According to r²SCAN, Cu3VTe2Se2 (Cmm2, no. 35) has an electron density of states mass of 2.6 m_e, an effective density of conduction states at 300 K of 1.1e+20 per cm³, a distance to the next conduction band of 0.02 eV, a hole mass of 0.53 m_e, a hole density of states mass of 0.53 m_e and an effective density of valence states at 300 K of 9.6e+18 per cm³. At the r2SCAN+U+rVV10 level, the manganese zirconium bromide MnZrBr6 (P-31c, no. 163) shows a mean Bader charge (Mn) of 1.35 e, a mean Bader charge (Zr) of 2.28 e and a mean Bader charge (Br) of -0.61 e.